When an isolated pair of neutral Pd and Au atoms (lowest electronic state found, head-on collision, by centre-of-mass energy) is calculated with scalar-relativistic ωB97M-V (remark: not checked against measurements), the distance of closest approach (at 1 eV) is 2.039 Å, the distance of closest approach (at 3 eV) is 1.928 Å, the distance of closest approach (at 10 eV) is 1.736 Å, the distance of closest approach (at 30 eV) is 1.510 Å, the distance of closest approach (at 100 eV) is 1.236 Å and the distance of closest approach (at 300 eV) is 0.985 Å.
We ran scalar-relativistic PBE0 on a free pair of neutral hydrogen and platinum atoms (b = 0 trajectory on the lowest electronic state found, as a function of relative translational energy) (remark: not checked against measurements; lacks spin-orbit coupling, which matters here) and found that its distance of closest approach (at 1 eV) is 1.086 Å, its distance of closest approach (at 3 eV) is 1.029 Å, its distance of closest approach (at 10 eV) is 0.906 Å, its distance of closest approach (at 30 eV) is 0.742 Å and its distance of closest approach (at 100 eV) is 0.544 Å.
When a free pair of neutral fluorine and indium atoms (b = 0 trajectory on the lowest electronic state found, as a function of relative translational energy) is calculated with scalar-relativistic LDA (remark: not checked against measurements), the distance of closest approach (at 1000 eV) is 0.4789 Å and the distance of closest approach (at 3000 eV) is 0.3122 Å.
When a free pair of neutral silver and bismuth atoms (b = 0 trajectory on the lowest electronic state found, as a function of relative translational energy) is calculated with scalar-relativistic Hartree-Fock (remark: not checked against measurements), the distance of closest approach (at 300 eV) is 1.030 Å, the distance of closest approach (at 1000 eV) is 0.770 Å and the distance of closest approach (at 3000 eV) is 0.565 Å.
We ran scalar-relativistic CCSD(T) on an isolated pair of neutral O and As atoms (lowest electronic state found, head-on collision, by centre-of-mass energy) (remark: not checked against measurements) and found that its distance of closest approach (at 1 eV) is 1.280 Å, its distance of closest approach (at 3 eV) is 1.242 Å, its distance of closest approach (at 10 eV) is 1.152 Å, its distance of closest approach (at 30 eV) is 1.017 Å, its distance of closest approach (at 100 eV) is 0.819 Å and its distance of closest approach (at 300 eV) is 0.603 Å.
We ran scalar-relativistic Hartree-Fock on an isolated pair of neutral Sb and Bi atoms (lowest electronic state found, head-on collision, by centre-of-mass energy) (remark: not checked against measurements; lacks spin-orbit coupling, which matters here) and found that its distance of closest approach (at 1 eV) is 2.297 Å, its distance of closest approach (at 3 eV) is 2.136 Å, its distance of closest approach (at 10 eV) is 1.885 Å, its distance of closest approach (at 30 eV) is 1.619 Å and its distance of closest approach (at 100 eV) is 1.315 Å.
When a free pair of neutral aluminum and gallium atoms (b = 0 trajectory on the lowest electronic state found, as a function of relative translational energy) is calculated with scalar-relativistic LDA (remark: not checked against measurements), the distance of closest approach (at 1 eV) is 1.778 Å, the distance of closest approach (at 3 eV) is 1.663 Å, the distance of closest approach (at 10 eV) is 1.441 Å, the distance of closest approach (at 30 eV) is 1.173 Å, the distance of closest approach (at 100 eV) is 0.894 Å and the distance of closest approach (at 300 eV) is 0.682 Å.
We ran scalar-relativistic MP2 on an isolated pair of neutral Nb and Sb atoms (lowest electronic state found, head-on collision, by centre-of-mass energy) (remark: not checked against measurements) and found that its distance of closest approach (at 1000 eV) is 0.703 Å and its distance of closest approach (at 3000 eV) is 0.501 Å.
We ran scalar-relativistic ωB97M-V on a free pair of neutral argon and ruthenium atoms (b = 0 trajectory on the lowest electronic state found, as a function of relative translational energy) (remark: not checked against measurements) and found that its distance of closest approach (at 1000 eV) is 0.563 Å and its distance of closest approach (at 3000 eV) is 0.3853 Å.
When a free pair of neutral rubidium and palladium atoms (b = 0 trajectory on the lowest electronic state found, as a function of relative translational energy) is calculated with scalar-relativistic ωB97M-V (remark: not checked against measurements), the distance of closest approach (at 1000 eV) is 0.665 Å and the distance of closest approach (at 3000 eV) is 0.4716 Å.
When a free pair of neutral boron and tantalum atoms (b = 0 trajectory on the lowest electronic state found, as a function of relative translational energy) is calculated with scalar-relativistic LDA (remark: not checked against measurements), the distance of closest approach (at 1000 eV) is 0.4128 Å and the distance of closest approach (at 3000 eV) is 0.2696 Å.
We ran scalar-relativistic Hartree-Fock on an isolated pair of neutral Ru and La atoms (lowest electronic state found, head-on collision, by centre-of-mass energy) (remark: not checked against measurements) and found that its distance of closest approach (at 3 eV) is 1.836 Å, its distance of closest approach (at 10 eV) is 1.641 Å, its distance of closest approach (at 30 eV) is 1.442 Å, its distance of closest approach (at 100 eV) is 1.201 Å, its distance of closest approach (at 300 eV) is 0.974 Å and its distance of closest approach (at 1000 eV) is 0.718 Å.
We ran scalar-relativistic r²SCAN on a free pair of neutral silicon and cesium atoms (b = 0 trajectory on the lowest electronic state found, as a function of relative translational energy) (remark: not checked against measurements) and found that its distance of closest approach (at 1000 eV) is 0.566 Å and its distance of closest approach (at 3000 eV) is 0.3789 Å.
We ran scalar-relativistic ωB97M-V on a free pair of neutral oxygen and potassium atoms (b = 0 trajectory on the lowest electronic state found, as a function of relative translational energy) (remark: not checked against measurements) and found that its distance of closest approach (at 1 eV) is 1.507 Å, its distance of closest approach (at 3 eV) is 1.401 Å, its distance of closest approach (at 10 eV) is 1.183 Å, its distance of closest approach (at 30 eV) is 0.965 Å, its distance of closest approach (at 100 eV) is 0.749 Å and its distance of closest approach (at 300 eV) is 0.559 Å.
When an isolated pair of neutral He and Ir atoms (lowest electronic state found, head-on collision, by centre-of-mass energy) is calculated with scalar-relativistic r²SCAN (remark: not checked against measurements), the distance of closest approach (at 300 eV) is 0.4745 Å, the distance of closest approach (at 1000 eV) is 0.3015 Å and the distance of closest approach (at 3000 eV) is 0.1848 Å.
When a free pair of neutral calcium and titanium atoms (b = 0 trajectory on the lowest electronic state found, as a function of relative translational energy) is calculated with scalar-relativistic Hartree-Fock (remark: not checked against measurements), the distance of closest approach (at 3 eV) is 2.199 Å, the distance of closest approach (at 10 eV) is 1.643 Å, the distance of closest approach (at 30 eV) is 1.298 Å, the distance of closest approach (at 100 eV) is 0.963 Å, the distance of closest approach (at 300 eV) is 0.716 Å and the distance of closest approach (at 1000 eV) is 0.4839 Å.
We ran scalar-relativistic LDA on a free pair of neutral zinc and ruthenium atoms (b = 0 trajectory on the lowest electronic state found, as a function of relative translational energy) (remark: not checked against measurements) and found that its distance of closest approach (at 1000 eV) is 0.610 Å and its distance of closest approach (at 3000 eV) is 0.4379 Å.
We ran scalar-relativistic LDA on a free pair of neutral yttrium and gold atoms (b = 0 trajectory on the lowest electronic state found, as a function of relative translational energy) (remark: not checked against measurements) and found that its distance of closest approach (at 1 eV) is 1.887 Å, its distance of closest approach (at 3 eV) is 1.818 Å, its distance of closest approach (at 10 eV) is 1.661 Å, its distance of closest approach (at 30 eV) is 1.453 Å, its distance of closest approach (at 100 eV) is 1.193 Å and its distance of closest approach (at 300 eV) is 0.960 Å.
When a free pair of neutral neon and strontium atoms (b = 0 trajectory on the lowest electronic state found, as a function of relative translational energy) is calculated with scalar-relativistic PBE0 (remark: not checked against measurements), the distance of closest approach (at 1000 eV) is 0.4609 Å and the distance of closest approach (at 3000 eV) is 0.3009 Å.
We ran scalar-relativistic MP2 on a free pair of neutral rhenium and gold atoms (b = 0 trajectory on the lowest electronic state found, as a function of relative translational energy) (remark: not checked against measurements; lacks spin-orbit coupling, which matters here; less sure, as one determinant describes the pair poorly) and found that its distance of closest approach (at 3 eV) is 1.937 Å and its distance of closest approach (at 10 eV) is 1.752 Å.
We ran scalar-relativistic ωB97M-V on a free pair of neutral aluminum and tantalum atoms (b = 0 trajectory on the lowest electronic state found, as a function of relative translational energy) (remark: not checked against measurements; lacks spin-orbit coupling, which matters here) and found that its distance of closest approach (at 1 eV) is 1.978 Å, its distance of closest approach (at 3 eV) is 1.823 Å, its distance of closest approach (at 10 eV) is 1.579 Å, its distance of closest approach (at 30 eV) is 1.314 Å and its distance of closest approach (at 100 eV) is 1.033 Å.
We ran scalar-relativistic MP2 on an isolated pair of neutral Ca and Co atoms (lowest electronic state found, head-on collision, by centre-of-mass energy) (remark: not checked against measurements) and found that its distance of closest approach (at 100 eV) is 0.890 Å, its distance of closest approach (at 300 eV) is 0.693 Å, its distance of closest approach (at 1000 eV) is 0.503 Å and its distance of closest approach (at 3000 eV) is 0.3361 Å.
When a free pair of neutral argon and bromine atoms (b = 0 trajectory on the lowest electronic state found, as a function of relative translational energy) is calculated with scalar-relativistic MP2 (remark: not checked against measurements), the distance of closest approach (at 1000 eV) is 0.532 Å.
When a free pair of neutral osmium and gold atoms (b = 0 trajectory on the lowest electronic state found, as a function of relative translational energy) is calculated with scalar-relativistic LDA (remark: not checked against measurements), the distance of closest approach (at 300 eV) is 1.013 Å, the distance of closest approach (at 1000 eV) is 0.779 Å and the distance of closest approach (at 3000 eV) is 0.589 Å.
When a free pair of neutral boron and silicon atoms (b = 0 trajectory on the lowest electronic state found, as a function of relative translational energy) is calculated with scalar-relativistic MP2 (remark: not checked against measurements; less sure, as one determinant describes the pair poorly), the distance of closest approach (at 1 eV) is 1.423 Å and the distance of closest approach (at 3 eV) is 1.350 Å.
We ran scalar-relativistic ωB97M-V on a free pair of neutral nitrogen and indium atoms (b = 0 trajectory on the lowest electronic state found, as a function of relative translational energy) (remark: not checked against measurements) and found that its distance of closest approach (at 1000 eV) is 0.4443 Å and its distance of closest approach (at 3000 eV) is 0.2852 Å.
When a free pair of neutral beryllium and rhodium atoms (b = 0 trajectory on the lowest electronic state found, as a function of relative translational energy) is calculated with scalar-relativistic CCSD(T) (remark: not checked against measurements), the distance of closest approach (at 1 eV) is 1.428 Å, the distance of closest approach (at 3 eV) is 1.347 Å, the distance of closest approach (at 10 eV) is 1.187 Å, the distance of closest approach (at 30 eV) is 0.982 Å, the distance of closest approach (at 100 eV) is 0.752 Å and the distance of closest approach (at 300 eV) is 0.544 Å.
When an isolated pair of neutral Ca and Tl atoms (lowest electronic state found, head-on collision, by centre-of-mass energy) is calculated with scalar-relativistic Hartree-Fock (remark: not checked against measurements), the distance of closest approach (at 300 eV) is 0.888 Å, the distance of closest approach (at 1000 eV) is 0.643 Å and the distance of closest approach (at 3000 eV) is 0.4525 Å.
When a free pair of neutral krypton and gold atoms (b = 0 trajectory on the lowest electronic state found, as a function of relative translational energy) is calculated with scalar-relativistic PBE0 (remark: not checked against measurements), the distance of closest approach (at 1000 eV) is 0.707 Å and the distance of closest approach (at 3000 eV) is 0.517 Å.
When a free pair of neutral potassium and krypton atoms (b = 0 trajectory on the lowest electronic state found, as a function of relative translational energy) is calculated with scalar-relativistic r²SCAN (remark: not checked against measurements), the distance of closest approach (at 1 eV) is 2.512 Å, the distance of closest approach (at 3 eV) is 2.189 Å, the distance of closest approach (at 10 eV) is 1.821 Å, the distance of closest approach (at 30 eV) is 1.468 Å, the distance of closest approach (at 100 eV) is 1.089 Å and the distance of closest approach (at 300 eV) is 0.804 Å.
We ran scalar-relativistic r²SCAN on an isolated pair of neutral Ar and Rb atoms (lowest electronic state found, head-on collision, by centre-of-mass energy) (remark: not checked against measurements) and found that its distance of closest approach (at 1 eV) is 2.503 Å, its distance of closest approach (at 3 eV) is 2.184 Å, its distance of closest approach (at 10 eV) is 1.820 Å, its distance of closest approach (at 30 eV) is 1.468 Å, its distance of closest approach (at 100 eV) is 1.090 Å and its distance of closest approach (at 300 eV) is 0.804 Å.
When a free pair of neutral nitrogen and rhodium atoms (b = 0 trajectory on the lowest electronic state found, as a function of relative translational energy) is calculated with scalar-relativistic LDA (remark: not checked against measurements), the distance of closest approach (at 1 eV) is 1.230 Å, the distance of closest approach (at 3 eV) is 1.197 Å, the distance of closest approach (at 10 eV) is 1.113 Å, the distance of closest approach (at 30 eV) is 0.983 Å, the distance of closest approach (at 100 eV) is 0.801 Å and the distance of closest approach (at 300 eV) is 0.626 Å.